DFT results

RPBE run on Ni diffusion within the Σ5 symmetric tilt grain boundary with (210) boundary plane and [001] tilt axis in fcc Cu (remark: the same calculation in r2SCAN missed its lab check) finished: activation energy including any defect formation (along [1-20]) = 0.81 eV
GGA-PBEsol run on in-plane diffusion of Ga in the Σ = 7 (321)[-111] symmetric tilt grain boundary of Al (fcc) (remark: the same calculation in r2SCAN missed its lab check) finished: activation energy including any defect formation (along [-111]) = 0.89 eV, activation energy including any defect formation (along [1-45]) = 0.89 eV